formula & system & functional & remark & net spin magnetic moment in charge state 0 [Bohr magnetons] & d(Si–Si), shortest across the vacancy in the 0 charge state [Å] \\
\hline
C vacancy near the nitrided SiO$_2$/4H-SiC interfaces on both polar faces & 3.8 Å into the 4H-SiC from interface 1, the Si face, (0001), of 4H-SiC against nitrided SiO2, at a site bonded to 4 Si & hybrid DFT (HSE06) & one site in one model & 0.00 & 2.71 \\